Calculated properties

r²SCAN+rVV10 run on phenol adsorbed on bare Si(100), with buckled dimers (p(2×2)), coverage 0.85 per nm², intact finished: adsorbate net charge from Bader analysis = -1.20 e, adsorbate-induced shift of the vacuum level = -0.50 eV
r²SCAN+rVV10 run on HexSH adsorbed on Ru(0001), with a full layer of H in fcc hollows, 0.99 intact molecules per nm² finished: adsorbate net charge from Bader analysis = -0.01 e, change in surface work function due to the adsorbate = -0.42 eV
r²SCAN+rVV10 run on SiH3(NEt2) adsorbed on amorphous Al2O3 with 7.2 OH per nm², coverage 0.90 per nm², intact (remark: one small patch, and a learned potential made the glass; the surface is metastable, as it has a lower form) finished: adsorbate net charge from Bader analysis = 0.02 e, adsorbate-induced shift of the vacuum level = -0.64 eV
rev-vdW-DF2 run on cyclic adsorbate cyclo[C(CHCH₃)CHCH(O)CHCHCH] on a Mo(111) slab finished: q_ads (Bader) = -1.62 e, ΔΦ (after minus before adsorption) at one adsorbate per 1.2 nm² = -0.44 eV, highest harmonic vibrational frequency of the adsorbate = 3113 cm⁻¹
r²SCAN+rVV10 run on H₂O₂ on hydroxylated m-HfO₂ (1̄11) with 2.3 on-top OH, 2.3 bridging OH and 2.3 co-adsorbed H₂O molecules per nm², 0.76 intact molecules per nm² finished: adsorbate net charge from Bader analysis = -0.06 e, adsorbate-induced shift of the vacuum level = 0.15 eV
r²SCAN+rVV10 run on SiF2 adsorbed on bare C54-TiSi2(001), coverage 0.64 per nm², intact (remark: the thin slab distorts; the surface is metastable, as it has a lower form; a bond of the surface opens) finished: adsorbate net charge from Bader analysis = -0.86 e, change in surface work function due to the adsorbate = 0.34 eV
r²SCAN+rVV10 run on BuSH adsorbed on α-cristobalite SiO2(101) with 4.9 single silanols per nm², 0.61 intact molecules per nm² finished: adsorbate net charge from Bader analysis = 0.05 e, adsorbate-induced shift of the vacuum level = -0.26 eV
rev-vdW-DF2 run on CHCH2CHC adsorbed on Rh(211) finished: q_ads (Bader) = -0.45 e, ΔΦ (after minus before adsorption) at one adsorbate per 1.07 nm² = -0.42 eV, highest harmonic vibrational frequency of the adsorbate = 2981 cm⁻¹
rev-vdW-DF2 run on CH3CHCHC adsorbed on Ir(111) finished: q_ads (Bader) = -0.37 e, ΔΦ (after minus before adsorption) at one adsorbate per 1.03 nm² = -0.63 eV, highest harmonic vibrational frequency of the adsorbate = 3013 cm⁻¹
rev-vdW-DF2 run on W(110) with adsorbed CH₂CN finished: q_ads (Bader) = -1.51 e, ΔΦ (after minus before adsorption) at one adsorbate per 1.14 nm² = -0.13 eV, highest harmonic vibrational frequency of the adsorbate = 3070 cm⁻¹
rev-vdW-DF2 run on atomic P adsorbed on Co(0001) finished: q_ads (Bader) = -0.19 e, ΔΦ (after minus before adsorption) at one adsorbate per 0.85 nm² = 0.03 eV, highest harmonic vibrational frequency of the adsorbate = 338 cm⁻¹